Simulation summary

1. (103) tetragonal GeMg₆Sb surface (space group P4/nmm, no. 129): DFT-r2SCAN work function 3.0 eV
2. (110) tetragonal PbZn₁₁ surface (space group I4₁/amd, no. 141): DFT-r2SCAN work function 4.1 eV
3. (100) tetragonal AgAuK₄ surface (space group I422, no. 97): DFT-PBEsol work function 2.2 eV
4. (001) tetragonal HgPt₄Zn₃ surface (space group P4/mmm, no. 123): DFT-r2SCAN work function 4.4 eV
5. (101̄1) rhombohedral Hf₂Te₃ surface (space group R3̄, no. 148): r2SCAN+rVV10 work function 4.1 eV
6. (100) tetragonal Sc₄Se₃Si surface (space group I4/mmm, no. 139): DFT-PBEsol work function 3.4 eV
7. IrSn4 (space group P3121), (10-11) surface: DFT-r2SCAN work function 4.2 eV
8. (110) tetragonal Ga₂NaZn₉ surface (space group I4₁/amd, no. 141): DFT-r2SCAN work function 3.9 eV
9. IrO3 (space group P6322), (10-11) surface: DFT-r2SCAN work function 6.9 eV
10. (321) cubic AlNb₆Ta surface (space group Pm3̄, no. 200): DFT-r2SCAN work function 3.7 eV
11. (110) cubic CoNbSn surface (space group F4̄3m, no. 216), non-spin-polarized: DFT-r2SCAN work function 4.4 eV
12. (110) cubic NSc₃Zn surface (space group Pm3̄m, no. 221): DFT-PBEsol work function 2.7 eV
13. (212) tetragonal CuPd₂Sn surface (space group P4/mmm, no. 123): DFT-r2SCAN work function 4.5 eV
14. Sc4ZrAu5 (space group P4/m), (111) surface: DFT-r2SCAN work function 3.7 eV
15. (010) orthorhombic Ge₂Li₃Sn surface (space group Cmcm, no. 63): r2SCAN+rVV10 work function 3.3 eV
16. Fe2CoAl (space group Immm), (010) surface: DFT-r2SCAN work function 4.9 eV
17. ZrTi2 (space group P6/mmm), (11-20) surface: DFT-r2SCAN work function 4.1 eV
18. (110) cubic MoO₃Sr surface (space group Pm3̄m, no. 221): DFT-r2SCAN work function 3.7 eV
19. (100) tetragonal GeNb₄Ni surface (space group I422, no. 97), non-spin-polarized: DFT-r2SCAN work function 3.5 eV
20. (101̄4) rhombohedral B₄NZr₃ surface (space group R3̄m, no. 166): DFT-PBEsol work function 3.7 eV
21. (101̄3) hexagonal B₄HfTi surface (space group P6/mmm, no. 191): DFT-r2SCAN work function 4.2 eV
22. (102) tetragonal Ru₂ScTi surface (space group P4/mmm, no. 123): DFT-PBEsol work function 4.3 eV
23. (103) orthorhombic MgN₃Ti₂ surface (space group Immm, no. 71): DFT-r2SCAN work function 2.9 eV
24. Ca2Pt3In (space group R-3m), (01-15) surface: DFT-PBEsol work function 3.8 eV